Within PBEsol, a neutral missing germanium atom in trigonal SnGeSi (P-3m1) (24-atom host supercell) is found to have a density of states within about 0.4 eV of the Fermi level of 0.291 states/eV per atom.

Nickel-site cobalt in cubic NiTa3 (Pm-3n) (1 in every 8 substituted) was studied in LDA, where its density of states within about 0.4 eV of the Fermi level equals 0.989 states/eV per atom.